First-principles data

crystal & space group & system & theory & remark & result \\
\hline
RbAgSeTe2 & C2/c & - & HSE06 & doubtful & calculated E_gap 0.31 eV \\
Y4AgGa & P4/mmm & - & PBEsol & - & V/N 25.7 Å³/atom \\
CoPdAgIn & Pmmm & on the lattice of PtPdAgIn & optB88-vdW & - & net magnetic moment μ 0.30 μB per atom \\
LiSbS & P21/m & - & r²SCAN+rVV10 & - & lattice parameter a 4.450 angstrom; b-axis length 4.372 angstrom; lattice parameter c 7.083 angstrom; density 3.875 g/cm^3; average nearest-neighbor distance 2.438 angstrom; cell angle beta (conventional cell) 90.57 ° \\
NbNi2 & P6/mmm & - & r2SCAN & - & electronic DOS in a window of about ±0.2 eV centered on the Fermi energy 1.355 states/eV per atom; mean carrier speed at the Fermi energy 3.226 10⁵ m/s \\
Ti2TaNi & P4/mmm & - & OFR2 & - & V/N 15.3 Å³/atom \\
AlBiO3 & C2/m & +1% biaxial strain in the (001) plane & r2SCAN & - & calculated minimum direct band gap 3.477 eV \\
YRuGa & P-62m & - & PET-OMat-S (machine-learned potential) & - & V/N 18.8 Å³/atom \\
Ag2CuAl6 & P-3m1 & - & r2SCAN & - & room-temperature resistivity 6.6 μΩ cm \\
ZrS & P4/nmm & +1% biaxial strain in the (001) plane & PBEsol & doubtful & mean carrier speed at the Fermi energy 5.275 10⁵ m/s \\
O3-NaScO2 & R-3m & - & PBEsol & without LO-TO splitting & highest optical phonon frequency at Γ 528 cm⁻¹ \\
Be5Pt & F-43m & +1.12% shear strain between [001] and [110] & LDA & doubtful: the gap is so narrow that the bands may be crossed or inverted & calculated E_gap 0.09 eV \\